Q: What does r²SCAN+rVV10 give for the sodium plutonium titanium selenide Na₂Pu₂TiSe₆ (No. 12)?
A: The mean net atomic charge of Na from Bader analysis is 0.86 e, the mean net atomic charge of Pu from Bader analysis is 1.71 e, the mean net atomic charge of Ti from Bader analysis is 1.77 e and the mean net atomic charge of Se from Bader analysis is -1.15 e.

Q: What does r2SCAN meta-GGA give for intermetallic HfNiRhZn (No. 216)?
A: The optical reflectivity R at 450 nm is 42 %, the optical reflectivity R at 550 nm is 43 %, the optical reflectivity R at 633 nm is 37 % and the optical reflectivity R at 650 nm is 39 %.

Q: What does r2SCAN meta-GGA give for intermetallic Ba₃Au₃Ga (No. 12)?
A: The elastic modulus c44 is 13.8 GPa, the elastic modulus c55 is 12.6 GPa, the elastic modulus c66 is 11.5 GPa, the elastic modulus c15 is -4.4 GPa, the elastic modulus c25 is 2.3 GPa and the elastic modulus c35 is -7.6 GPa.

Task: estimate the r2SCAN meta-GGA result for intermetallic Ba₂Ag₃In₆ (No. 189).
Answer: number of electrons in occupied 5p states per Ba atom 6.0, normalized first moment of the occupied Ba 5p projected density of states about EF -13.87 eV, number of electrons in occupied 4d states per Ag atom 9.8, normalized first moment of the occupied Ag 4d projected density of states about EF -5.04 eV, number of electrons in occupied 5s states per In atom 1.3 and normalized first moment of the occupied In 5s projected density of states about EF -5.22 eV

Task: estimate the r2SCAN meta-GGA result for the cobalt ruthenium antimonide CoRuSb₆ (No. 12).
Answer: V/N 24.3 A^3/atom

Q: What does r2SCAN meta-GGA give for intermetallic Sc₃NbCo₄ (No. 139)?
A: The optical reflectivity R at 450 nm is 53 %, the optical reflectivity R at 550 nm is 51 %, the optical reflectivity R at 633 nm is 48 % and the optical reflectivity R at 650 nm is 48 %.

Q: What does r²SCAN+rVV10 give for AsBi₄La₈Te₃ (No. 166)?
A: The nearest-neighbour bond length d(La–As) is 3.15 angstrom, the nearest-neighbour bond length d(La–Bi) is 3.24 angstrom and the nearest-neighbour bond length d(La–Te) is 3.26 angstrom.

Q: What does r2SCAN meta-GGA give for intermetallic TiCu₂Zn (No. 123)?
A: The interband contribution to ε2 at 3 eV is 12 and the interband contribution to ε2 at 5 eV is 7.6.

Q: What does r²SCAN+rVV10 give for SnCl₄·5H₂O (No. 15)?
A: The enthalpy of formation is -1.15 eV per atom.

Task: estimate the r2SCAN meta-GGA result for Cu₂PS₃ (No. 44).
Answer: optical reflectivity R at 450 nm 33 %, optical reflectivity R at 550 nm 26 %, optical reflectivity R at 633 nm 31 % and optical reflectivity R at 650 nm 32 %

Task: estimate the r2SCAN meta-GGA result for RaPd(SeO3)2 (C2/c).
Answer: average Bader volume per Ra atom 29.5 Å³, average Bader volume per Pd atom 18.5 Å³, average Bader volume per Se atom 16.0 Å³ and average Bader volume per O atom 16.2 Å³

Q: What does r²SCAN+U+rVV10 give for C₅H₁₂MnN₂O₉ (No. 2)?
A: The elastic modulus c24 is -8.4 GPa, the elastic modulus c25 is 0.2 GPa, the elastic modulus c26 is 4.4 GPa, the elastic modulus c34 is -24.5 GPa, the elastic modulus c35 is 1.3 GPa and the elastic modulus c36 is 0.6 GPa.

Task: estimate the r²SCAN+rVV10 result for the cesium lithium cerium selenide Cs₃LiCe₂Se₆ (No. 12).
Answer: enthalpy of formation -1.70 eV per atom

Q: What does HSE06 hybrid DFT give for Na3H2I (Immm)?
A: The calculated energy band gap is 4.62 eV.

Task: estimate the r²SCAN+rVV10 result for C₁₄H₁₄FNO₂ (No. 2).
Answer: hole mass mh at 8 degrees from [111] 5.3 m₀, hole mass mh at 16 degrees from [11̄1̄] 7.0 m₀ and effective hole mass mh parallel to [011̄] 15 m₀

Task: estimate the r²SCAN+rVV10 result for NpSbTe₄ (No. 12).
Answer: PDOS(EF) of neptunium 6d orbitals per eV per atom of Np 0.23, PDOS(EF) of neptunium 5f orbitals per eV per atom of Np 0.28, PDOS(EF) of antimony 5s orbitals per eV per atom of Sb 0.28, PDOS(EF) of antimony 5p orbitals per eV per atom of Sb 0.057, PDOS(EF) of tellurium 5s orbitals per eV per atom of Te 0.004 and PDOS(EF) of tellurium 5p orbitals per eV per atom of Te 0.39

Task: estimate the r2SCAN meta-GGA result for Ba₃Ca₂N₆Si₂ (No. 15).
Answer: dE_g/dP 34.0 meV/GPa, calculated V(dE_g/dV) -2.81 eV, calculated V(∂Eg^dir/∂V) -3.07 eV and incompressibility K 82.6 GPa

Task: estimate the r2SCAN meta-GGA result for the palladium aluminum antimonide Pd₈AlSb₂ (No. 12).
Answer: density of states at the Fermi level with spin-orbit coupling 0.35 per eV per atom

Q: What does r²SCAN+rVV10 give for AlI₆Sb (No. 12)?
A: The me* at 24° from [101] is 0.64 m₀, the electron effective mass along the b axis is 1.5 m₀ and the me* at 19° from [101̄] is 1.9 m₀.

Task: estimate the r²SCAN+rVV10 result for the cesium cadmium bromide Cs₂Cd₃Br₈ (No. 12).
Answer: average Bader volume per Cs atom 39.1 Å³, average Bader volume per Cd atom 17.2 Å³ and average Bader volume per Br atom 38.7 Å³

Q: What does r2SCAN meta-GGA give for F₃IPb₂ (No. 63)?
A: The hole effective mass along [100] is 0.51 m₀, the hole eff. mass (c direction) is 3.7 m₀ and the effective mass of holes in the b direction is 42 m₀.

Task: estimate the r²SCAN+U result for the lanthanum nickel oxide LaNiO₃ (No. 74).
Answer: magnetization M 0.20 μB/atom

Task: estimate the r2SCAN meta-GGA result for intermetallic Zr₂Pt₃Ga₅ (No. 36).
Answer: calculated energy gap including spin-orbit interaction 0.00 eV

Q: What does r2SCAN meta-GGA give for Ti8CO3 (C2/m)?
A: The elastic modulus c11 is 394 GPa, the elastic modulus c12 is 97.2 GPa, the elastic modulus c13 is 98.3 GPa, the elastic modulus c22 is 379 GPa, the elastic modulus c23 is 76.5 GPa and the elastic modulus c33 is 384 GPa.